DFT results

Formula; Symmetry; Functional; Average Sc-site bond length (6 nearest neighbors) [Å]
ordered Ga0.25Sc0.75N; C2/m, No. 12; r2SCAN; 2.233
Bi2ScS4I; C2/m; PBEsol; 2.591
thortveitite-type scandium disilicate; -; HSE06; 2.123
Sc4Sb2Se9; Cm, No. 8; r²SCAN+D3(BJ); 2.728
ordered Ga0.4Sc0.6N; C2/m, No. 12; HSE06; 2.218
ScY3Ca2O8; Cm, No. 8; r2SCAN; 2.178
lanthanum scandate; P2/c, No. 13; PBEsol; 2.157
BiAs2ScSe2Te4; Pm, No. 6; r²SCAN+rVV10; 2.933
ordered Sc0.5Al0.5N; C2/m, No. 12; r2SCAN; 2.192